Calculated properties

When ordered Be-for-W substitution (1 per 16 W sites) in wolfram (Im-3m, #229) (charge-neutral W15Be cell with Pm-3m symmetry, uniaxial tensile loading along [100], all other stress components relaxed to zero) is calculated with r2SCAN, the [010] lateral strain at a longitudinal tensile strain of 15% is -4.8 % and the [010] lateral strain at a longitudinal tensile strain of 17.5% is -5.8 %.